Simulation summary

B3LYP run on orthorhombic CdZnNa4S4 (I222, no. 23) (remark: doubtful: it includes the strain energy of another functional's geometry) finished: formation energy referenced to the Ibam phases of Na2ZnS2 and Na2CdS2 = 2.445 meV per atom